Calculated properties

DFT-PBEsol predicts that ZrGeSiN4 in No. 8 has an E_form of -0.70 eV atom⁻¹.